Computed values

pre-reaction complex of the gas-phase protolysis Hf(CH3O)3(NH2) + NH3 → Hf(CH3O)2(NH2)2 + CH3OH, singlet
functional: ωB97X-D3(BJ)
r_Hf–O (bond cleaved in the reaction): 1.99 Å
Mayer bond order of the Hf–O bond broken in the reaction: 0.93
r_H–N (bond cleaved in the reaction): 1.02 Å
Mayer bond order of the H–N bond broken in the reaction: 0.97
separation of the hafnium and nitrogen atoms between which the reaction forms a bond: 2.42 Å
Mayer bond order of the Hf–N bond formed in the reaction: 0.31